triclinic C<sub>26</sub>H<sub>38</sub>N<sub>6</sub>S<sub>2</sub> (space group P-1)
functional: r2SCAN+rVV10
gap slope with pressure: -72.6 meV/GPa
theoretical gap slope with log volume: 0.84 eV
theoretical least direct gap slope with log volume: 0.56 eV
hydrostatic bulk modulus: 11.6 GPa

cubic CoAl<sub>2</sub>S<sub>4</sub> (space group Fd-3m)
functional: DFT-r2SCAN
gap slope with pressure: -29.8 meV/GPa
theoretical gap slope with log volume: 2.79 eV
theoretical least direct gap slope with log volume: 2.66 eV
log moment slope with log volume: 0.18
hydrostatic bulk modulus: 93.3 GPa

cubic Rb<sub>2</sub>NbCl<sub>6</sub> (space group Fm-3m)
functional: r2SCAN+rVV10
gap slope with pressure: -56.0 meV/GPa
theoretical gap slope with log volume: 1.03 eV
theoretical least direct gap slope with log volume: 0.32 eV
log moment slope with log volume: 0.04
hydrostatic bulk modulus: 18.5 GPa

cubic ZrRhBi (space group F-43m)
functional: DFT-r2SCAN
gap slope with pressure: 8.6 meV/GPa
theoretical gap slope with log volume: -1.15 eV
theoretical least direct gap slope with log volume: -8.12 eV
hydrostatic bulk modulus: 134 GPa

CaZrO3 (space group R3c)
functional: DFT-r2SCAN
gap slope with pressure: 14.7 meV/GPa
theoretical gap slope with log volume: -2.23 eV
theoretical least direct gap slope with log volume: -2.36 eV
hydrostatic bulk modulus: 152 GPa
expt.: CaZrO3 (Pnma): bulk modulus = 154 GPa

potassium jarosite (KFe<sub>3</sub>(SO<sub>4</sub>)<sub>2</sub>(OH)<sub>6</sub>)
functional: r2SCAN+U
gap slope with pressure: -28.0 meV/GPa
theoretical gap slope with log volume: 1.36 eV
theoretical least direct gap slope with log volume: 1.43 eV
log moment slope with log volume: 0.04
hydrostatic bulk modulus: 48.6 GPa

orthorhombic Sr<sub>2</sub>PdO<sub>3</sub> (space group Immm)
functional: DFT-r2SCAN
gap slope with pressure: 5.3 meV/GPa
theoretical gap slope with log volume: -0.55 eV
theoretical least direct gap slope with log volume: -1.61 eV
hydrostatic bulk modulus: 105 GPa

hexagonal W<sub>3</sub>MoTe<sub>2</sub>Se<sub>6</sub> (space group P-6m2)
functional: r2SCAN+rVV10
gap slope with pressure: -54.6 meV/GPa
theoretical gap slope with log volume: 2.08 eV
theoretical least direct gap slope with log volume: -1.77 eV
hydrostatic bulk modulus: 38.2 GPa

hexagonal Er(ClO<sub>4</sub>)<sub>3</sub> (space group P6<sub>3</sub>/m)
functional: DFT-r2SCAN
remark: 4f levels left out
gap slope with pressure: 80.3 meV/GPa
theoretical gap slope with log volume: -2.32 eV
theoretical least direct gap slope with log volume: -2.67 eV
hydrostatic bulk modulus: 28.8 GPa

TiSn9O20 (space group C2/m)
functional: DFT-r2SCAN
gap slope with pressure: 50.7 meV/GPa
theoretical gap slope with log volume: -10.5 eV
hydrostatic bulk modulus: 206 GPa

spinel zinc thioindate
functional: DFT-r2SCAN
gap slope with pressure: 79.4 meV/GPa
theoretical gap slope with log volume: -6.23 eV
theoretical least direct gap slope with log volume: -6.71 eV
hydrostatic bulk modulus: 78.5 GPa

cubic Na<sub>3</sub>AsSe<sub>3</sub> (space group P2<sub>1</sub>3)
functional: r2SCAN+rVV10
gap slope with pressure: -12.8 meV/GPa
theoretical gap slope with log volume: 0.30 eV
theoretical least direct gap slope with log volume: 0.44 eV
hydrostatic bulk modulus: 23.2 GPa

trirutile LiFe<sub>2</sub>F<sub>6</sub> (space group P4<sub>2</sub>nm)
functional: r2SCAN+U
gap slope with pressure: -16.8 meV/GPa
theoretical gap slope with log volume: 1.33 eV
theoretical least direct gap slope with log volume: 1.17 eV
log moment slope with log volume: 0.04
hydrostatic bulk modulus: 79.6 GPa

Fe3V(PO4)4 (space group Pm)
functional: r2SCAN+U
gap slope with pressure: -17.9 meV/GPa
theoretical gap slope with log volume: 1.11 eV
theoretical least direct gap slope with log volume: 1.12 eV
log moment slope with log volume: 0.04
hydrostatic bulk modulus: 61.9 GPa

C7H7NO3 (space group P-1)
functional: r2SCAN+rVV10
gap slope with pressure: -110 meV/GPa
theoretical gap slope with log volume: 1.29 eV
theoretical least direct gap slope with log volume: 0.78 eV
hydrostatic bulk modulus: 11.8 GPa

Sr6SbP3 (space group P21/m)
functional: r2SCAN+rVV10
gap slope with pressure: 35.8 meV/GPa
theoretical gap slope with log volume: -1.35 eV
theoretical least direct gap slope with log volume: -1.35 eV
hydrostatic bulk modulus: 37.6 GPa

AgTaF6 (space group P42/mcm)
functional: DFT-r2SCAN
gap slope with pressure: -47.4 meV/GPa
theoretical gap slope with log volume: 1.92 eV
theoretical least direct gap slope with log volume: 1.89 eV
hydrostatic bulk modulus: 40.5 GPa

monoclinic AgCuInF<sub>6</sub> (space group C2/c)
functional: DFT-r2SCAN
gap slope with pressure: -81.1 meV/GPa
theoretical gap slope with log volume: 2.92 eV
theoretical least direct gap slope with log volume: 2.78 eV
log moment slope with log volume: 0.22
hydrostatic bulk modulus: 36.0 GPa

monoclinic CaBi<sub>4</sub>S<sub>7</sub> (space group Cm)
functional: r2SCAN+rVV10
gap slope with pressure: -29.2 meV/GPa
theoretical gap slope with log volume: 1.05 eV
theoretical least direct gap slope with log volume: 1.42 eV
hydrostatic bulk modulus: 35.9 GPa

orthorhombic SrAgScTe<sub>2</sub>Se (space group Cmcm)
functional: r2SCAN+rVV10
gap slope with pressure: -45.7 meV/GPa
theoretical gap slope with log volume: 2.24 eV
theoretical least direct gap slope with log volume: 1.74 eV
hydrostatic bulk modulus: 49.1 GPa

monoclinic K<sub>4</sub>BaGe<sub>3</sub>O<sub>9</sub> (space group C2)
functional: DFT-r2SCAN
gap slope with pressure: 71.0 meV/GPa
theoretical gap slope with log volume: -3.55 eV
theoretical least direct gap slope with log volume: -3.97 eV
hydrostatic bulk modulus: 50.0 GPa

tetragonal Ba<sub>3</sub>Lu<sub>2</sub>O<sub>6</sub> (space group I4/mmm)
functional: DFT-r2SCAN
gap slope with pressure: -1.1 meV/GPa
theoretical gap slope with log volume: 0.10 eV
theoretical least direct gap slope with log volume: -2.63 eV
hydrostatic bulk modulus: 96.4 GPa

trigonal Mg<sub>2</sub>Ga<sub>2</sub>Te<sub>5</sub> (space group P-3m1)
functional: r2SCAN+rVV10
gap slope with pressure: 76.3 meV/GPa
theoretical gap slope with log volume: -2.37 eV
theoretical least direct gap slope with log volume: -2.33 eV
hydrostatic bulk modulus: 31.1 GPa

orthorhombic phosphorus(V) bromide (PBr<sub>5</sub>) (space group Pbcm)
functional: r2SCAN+rVV10
gap slope with pressure: 78.6 meV/GPa
theoretical gap slope with log volume: -0.79 eV
hydrostatic bulk modulus: 10.1 GPa